Calculated properties

BiPtY [F-43m, No. 216], +0.8% uniaxial strain parallel to [001]; PW91; energy relative to the unstrained cell 0.496 meV/atom; uniaxial stress, positive in tension 0.803 GPa
In3Al3N2Sb4 [P3m1]; MACE-MPA-0 (machine-learned potential); volume 26 Å³/atom
AlGaSb2 [Cm, No. 8]; PET-MAD-S 1.6 (machine-learned potential); formation energy -0.2 eV/atom
SiSn [Pmma], -3% uniaxial strain along [010]; LDA; lattice constant a 4.156 Å; lattice constant b 4.094 Å; lattice constant c 6.056 Å; density 4.731 g/cm³; mean distance to the nearest neighbour 2.484 Å; shortest distance from Si to its first shell of neighbours 2.416 Å
FeMnO6Sr2 [Fm-3m, No. 225]; PBEsol; density of states within about 0.2 eV of the Fermi level 0.307 states/eV per atom; spin polarisation near the Fermi level 46.89 %; largest spin moment on one atom 2.749 μB
Ag7Li [Fm-3m, No. 225]; PBE; lowest optical phonon at the zone centre (negative if imaginary) 60.91 cm⁻¹
RuCuGa4 [Pmmm]; LDA; longest distance from Cu to its first shell of neighbours 2.534 Å
AlGa2N3 [P3m1, No. 156], biaxial ε∥ = +0.8%, (10-10) plane; PET-MAD-S 1.6 (machine-learned potential); energy relative to the unstrained cell 1.783 meV/atom; mean in-plane stress, positive in tension 3.159 GPa
Sr2TiSnO6 [I4/m]; WC (remark: doubtful: it includes the strain energy of another functional's geometry); formation energy -2.8 eV/atom
WSTe, sheet, +0.5% biaxial strain in its plane; PBE0@PBE; theoretical band gap 2.3 eV
Sc2LuAlO6 [R3]; MACE-MPA-0 (machine-learned potential); shear modulus (Hill average) 85.51 GPa; Young's modulus (Hill average) 221.3 GPa; elastic constant C11 312.5 GPa; elastic constant C12 143.1 GPa; elastic constant C13 108.6 GPa; elastic constant C33 274.7 GPa
B2N7Sc5 [C2/m, No. 12]; MACE-MPA-0 (machine-learned potential); volume 11 Å³/atom
TaNb5AsP5 [Cm], +2.25% shear strain between [001] and [010]; PBEsol; mean distance to the nearest neighbour 2.505 Å; shortest distance from P to its first shell of neighbours 2.494 Å; longest distance from P to its first shell of neighbours 2.574 Å
LuO8Ta2Y [P2, No. 3]; PBE; volume 12 Å³/atom
PbSnTe2 [Pmma, No. 51], biaxial ε∥ = +1%, (001) plane; r2SCAN; longest distance from Sn to its first shell of neighbours 3.242 Å; strain normal to the (001) plane -1.104 %
L12 Ni3Fe [Pm-3m], +3% biaxial strain in the (001) plane, other dimensions held; LAK (remark: doubtful); mean Fermi velocity 3.862 10⁵ m/s
Ga2N5Sc2Y [R-3m, No. 166], in the YSc2In2N5 lattice; WC; theoretical smallest direct gap 1.605 eV
NaGaS2 [I4/mcm]; PET-OMat-S (machine-learned potential); shear modulus (Hill average) 13.54 GPa; Young's modulus (Hill average) 35.51 GPa; elastic constant C11 39.66 GPa; elastic constant C12 33.20 GPa; elastic constant C13 6.03 GPa; elastic constant C33 122.3 GPa
As6In10P3Sb [P1, No. 1], [001]–[100] shear strain: +4.5%; LDA; energy relative to the unstrained cell 5.841 meV/atom; shear stress 1.597 GPa
CoPtNi [Imm2], +1.5% uniaxial strain along [100]; PBEsol; volume 12 Å³/atom
HfO2, isolated sheet, biaxial in-plane strain ε = -1.2%; PBE; ionization potential 8.0 eV
GeZnSn2O6 [R3]; rVV10; theoretical band gap 1.9 eV
Ga3PSb2 [P3m1]; PBE+rVV10L; volume 26 Å³/atom
AuSn2Sb2 [Aea2], -2% biaxial strain in the (001) plane; PBEsol (remark: doubtful); density of states within about 0.2 eV of the Fermi level 0.480 states/eV per atom; energy relative to the unstrained cell 4.333 meV/atom
O6Si2Sn [C2, No. 5]; PBE (remark: doubtful); hole mass (harmonic mean over directions) 3.123 m_e
PbBi2Te4 [I-4m2], at 6 GPa; PBEsol; lattice constant a 6.050 Å; lattice constant c 11.91 Å; density 8.647 g/cm³; mean distance to the nearest neighbour 2.995 Å; shortest distance from Te to its first shell of neighbours 2.961 Å; longest distance from Te to its first shell of neighbours 3.145 Å [measured: PbBi2Te4 (trigonal, R-3m) at ambient pressure: density 7.92 g/cm³]
Al3Ge2 [P4/mbm]; r2SCAN; volume 17 Å³/atom
Ag3Au3Sn2 [Pm, No. 6]; PBEsol; formation energy 0.1 eV/atom
CuTh2 [I4/mcm, No. 140]; PET-OMat-S (machine-learned potential); bulk modulus 65 GPa
O8SiTi3 [R-3, No. 148]; PBEsol; density 4.659 g/cm³; mean distance to the nearest neighbour 1.850 Å; lattice constant a 6.619 Å; lattice constant c 8.445 Å; mean distance from the Ti site to its 6 nearest neighbours 1.988 Å
C2SiSn [P63mc, No. 186], in the PbSiC2 lattice; LDA; theoretical band gap 1.5 eV
Mn2S2Se, isolated sheet; PBE (remark: doubtful: the average over energy may be far from the value at the Fermi level itself, and can even change the other way); spin polarisation near the Fermi level 93.89 %